Simulation summary

amorphous SiO2 surface bearing 4.1 OH groups per nm², reaction O-[C3H9Si]* + TaCl5 → O-TaCl4* + [C3H9Si]Cl at a full inhibitor layer of (dimethylamino)trimethylsilane (bound by SiMe3(NMe2) + H* → SiC3H9* + C2H7N; 2.8 per nm²), 1.45 nm² supercell, gas pressure 10 Pa by transition-state theory on HSE06-D3(BJ)//r2SCAN+rVV10 (remark: not checked against measurements; an unconfirmed saddle; one patch of a glass that a learned potential made; the slab has a lower form; with estimated vibrations) => log10 of the net rate per site in s⁻¹, ignoring competing reactions (250 °C) -8.4, log10 of the net rate per site in s⁻¹, ignoring competing reactions (400 °C) -6.3, log10 of the net rate per site in s⁻¹, ignoring competing reactions (550 °C) -4.8